* MoBr4 adsorbed on Mo(110) with an Al precoverage of 14.3 nm⁻², supercell area of 1.12 nm²: RPBE//rev-vdW-DF2 (remark: the same calculation in rev-vdW-DF2 missed its lab check on clean surfaces; it may split as it lands) adsorption energy (negative values indicate binding) -2.04 eV
* H2 on Ir(111) at an initial Cp coverage of 1.2 nm⁻², supercell area of 1.61 nm²: r2SCAN+rVV10//rev-vdW-DF2 (remark: the same calculation in rev-vdW-DF2 missed its lab check on clean surfaces) adsorption energy (negative values indicate binding) -0.09 eV
* CH4 adsorbed on hydroxylated monoclinic ZrO2(-111), with 2.3 terminal OH, 2.3 bridging OH and 2.3 H2O per nm², coverage 0.75 × 10¹⁴ cm⁻², molecular state: ωB97M-V//r2SCAN+rVV10 (remark: not checked against measurements) E_ads (negative for stable adsorption) -0.25 eV
* XeF2 on a fluorinated rutile SnO2(110) slab with 4.7 terminal and 4.7 bridging F per square nanometre, coverage 0.78 × 10¹⁴ cm⁻², molecular state: rev-vdW-DF2//r2SCAN+rVV10 (remark: not checked against measurements; depends on the slab's thickness) E_ads (negative for stable adsorption) -0.33 eV
* RuO4 adsorbed on Ru/Si-terminated CsCl-type RuSi(110) precovered with 14.4 Si per nm², 0.97 nm² cell: optB88-vdW//rev-vdW-DF2 (remark: the same calculation in rev-vdW-DF2 missed its lab check on clean surfaces; the surface itself rearranges; the layer rearranges into a higher form than its reference, and a lower one may exist; it may split as it lands) adsorption energy (negative values indicate binding) -8.21 eV, adsorption energy penalty vs. the clean surface (positive = weaker binding) -2.96 eV
* SiH2I2 on the Co/Si-terminated (100) surface of CoSi at an initial CO coverage of 3.4 nm⁻², supercell area of 1.17 nm²: rev-vdW-DF2 (remark: this method missed its lab check on clean surfaces; an adsorbed state may be short-lived) adsorption energy (negative values indicate binding) -2.37 eV
* RuCp2 adsorbed on zinc-blende ZnS(110), with one H2S for each top Zn, a third of them split into SH and H, coverage 0.82 × 10¹⁴ cm⁻², molecular state: ωB97M-V//r2SCAN+rVV10 (remark: not checked against measurements; the surface is metastable, as it has a lower form) E_ads (negative for stable adsorption) -0.78 eV
* AlH(CH3)2 on the Al/Rh-terminated (110) surface of RhAl at an initial CH2CHCH2 coverage of 3.0 nm⁻², supercell area of 1.01 nm²: RPBE//rev-vdW-DF2 (remark: the same calculation in rev-vdW-DF2 missed its lab check on clean surfaces) adsorption energy (negative values indicate binding) -1.24 eV
* Ru(acac)2(CO)2 adsorbed on Ru(0001) precovered with 7.5 O per nm², 1.59 nm² cell, acac: acetylacetonate: r2SCAN+rVV10//rev-vdW-DF2 (remark: the same calculation in rev-vdW-DF2 missed its lab check on clean surfaces) adsorption energy (negative values indicate binding) -2.68 eV, adsorption energy penalty vs. the clean surface (positive = weaker binding) 1.02 eV
* Rh(acac)(cod) adsorbed on Rh(211) precovered with 11.2 H per nm², 1.78 nm² cell, acac: acetylacetonate, cod: 1,5-cyclooctadiene: rev-vdW-DF2 (remark: this method missed its lab check on clean surfaces) adsorption energy (negative values indicate binding) -2.23 eV, adsorption energy penalty vs. the clean surface (positive = weaker binding) 1.28 eV
* NbF5 adsorbed on Si-terminated NbSi2(10-12) precovered with 13.7 F per nm², 1.53 nm² cell: optB88-vdW//rev-vdW-DF2 (remark: the same calculation in rev-vdW-DF2 missed its lab check on clean surfaces; the surface itself rearranges; an adsorbed state may be short-lived; it may split as it lands; may include a further rebuilding of the surface) adsorption energy (negative values indicate binding) -0.62 eV
* H2O2 adsorbed on GaN(0001) with OH on 3/4 of the top Ga atoms and H2O on the remaining 1/4, coverage 0.95 × 10¹⁴ cm⁻², molecular state: r2SCAN+rVV10 (remark: not checked against measurements; the slab has an unscreened polarization field; the surface is metastable, as it has a lower form; at best metastable, as a reacted form is lower in r2SCAN+rVV10) E_ads (negative for stable adsorption) -0.89 eV
* SiH2I2 on a suspended single layer of WSe2, coverage 0.66 × 10¹⁴ cm⁻², molecular state: rev-vdW-DF2//r2SCAN+rVV10 (remark: not checked against measurements) E_ads (negative for stable adsorption) -0.41 eV
* surface-bound CH3NH2 on aluminum-terminated NiAl(100): RPBE//rev-vdW-DF2 (remark: the same calculation in rev-vdW-DF2 missed its lab check) adsorption energy (negative values indicate binding) -0.94 eV, E_form (ref. CH4(g), NH3(g), H2(g)) 0.23 eV
* cyclo[CH(SiH3)CHCHCHCH] on the Mo/Si-terminated tetragonal MoSi2(110) surface: RPBE//rev-vdW-DF2 (remark: the same calculation in rev-vdW-DF2 missed its lab check; some starts fell apart, so it may be short-lived) adsorption energy (negative values indicate binding) -0.74 eV, E_form (ref. SiH4(g), CH4(g), H2(g)) 5.94 eV
* CH3 on Al/Ir-terminated IrAl(110) with 9.8 preadsorbed F atoms/nm², supercell area of 1.02 nm²: r2SCAN+rVV10//rev-vdW-DF2 (remark: the same calculation in rev-vdW-DF2 missed its lab check on clean surfaces; the surface itself rearranges; the layer rearranges into a higher form than its reference, and a lower one may exist; an adsorbed state may be short-lived; the layer has a lower arrangement that the search missed; the search may have missed a lower arrangement of the layer; may include a further rebuilding of the surface) adsorption energy (negative values indicate binding) -2.03 eV, adsorption energy penalty vs. the clean surface (positive = weaker binding) -0.11 eV
* Si2H6 adsorption on fluorinated bixbyite In2O3(111), bridging F coverage 3.4 nm⁻², coverage 0.56 × 10¹⁴ cm⁻², molecular state: r2SCAN+rVV10 (remark: not checked against measurements; at best metastable, as a reacted form is lower in r2SCAN+rVV10; a bond of the surface opens) E_ads (negative for stable adsorption) -0.78 eV
* HCOOH(ads) on clean Cu(100), coverage 0.99 × 10¹⁴ cm⁻², molecular state: r2SCAN+rVV10 (remark: this method missed its lab check) E_ads (negative for stable adsorption) -0.70 eV
* PH3 on an a-Si3N4 slab with 4.3 F and 4.3 NH groups per nm², coverage 0.86 × 10¹⁴ cm⁻², molecular state: RPBE-D3//r2SCAN+rVV10 (remark: not checked against measurements; one small patch, and a learned potential made the glass; the surface is metastable, as it has a lower form) E_ads (negative for stable adsorption) -0.34 eV
* SiMe3(NMe2) adsorbed on amorphous Ta2O5 with 4.7 OH per nm², coverage 0.79 × 10¹⁴ cm⁻², molecular state: ωB97M-V//r2SCAN+rVV10 (remark: not checked against measurements; one small patch, and a learned potential made the glass; the surface is metastable, as it has a lower form; at best metastable, as a reacted form is lower in r2SCAN+rVV10) E_ads (negative for stable adsorption) -1.49 eV
* CH3CCH adsorbed on Al-terminated Ni2Al3(10-11): optB88-vdW//rev-vdW-DF2 (remark: the same calculation in rev-vdW-DF2 missed its lab check) adsorption energy (negative values indicate binding) -2.72 eV, E_f (vs. CH4(g), H2(g)) 2.05 eV
* pyridine adsorbed on Si(111), with one OH on each top Si atom, coverage 0.87 × 10¹⁴ cm⁻², molecular state: ωB97M-V//r2SCAN+rVV10 (remark: not checked against measurements; an idealized termination) E_ads (negative for stable adsorption) -0.64 eV
* Al(C2H5)F2/D0_23-ZrAl3(110) (Al-terminated): optB88-vdW//rev-vdW-DF2 (remark: the same calculation in rev-vdW-DF2 missed its lab check) adsorption energy (negative values indicate binding) -2.10 eV, reaction energy to form it from solid aluminum and gaseous CH4, HF and H2 -3.65 eV
* CH3C(CH2)OH adsorbed on Al/Cu-terminated η2-CuAl(001) (axes b < c < a): RPBE//rev-vdW-DF2 (remark: the same calculation in rev-vdW-DF2 missed its lab check) adsorption energy (negative values indicate binding) -0.76 eV, E_form (ref. CH4(g), H2O(g), H2(g)) 2.96 eV